zinc tin bismuth antimonide ZnSnBiSb in R3m by r2SCAN+rVV10 → centre of gravity of the occupied Bi 6s states with respect to the Fermi energy -11.07 eV, 6p orbital population per Bi atom (occupied states) 4.0, centre of gravity of the occupied Bi 6p states with respect to the Fermi energy -2.45 eV, 5s orbital population per Sb atom (occupied states) 1.7, centre of gravity of the occupied Sb 5s states with respect to the Fermi energy -9.78 eV, 5p orbital population per Sb atom (occupied states) 3.5